Computed values

* CuHfP2 (space group P4/nmm), Ag substituting for Cu, 1 in 8: hybrid DFT (HSE06) energy of substitution 0.99 eV
* (11-20) trigonal Ta2Nb2CN3 surface (space group No. 164), 6.1 Å film: DFT (r2SCAN) surface energy 2.54 J/m²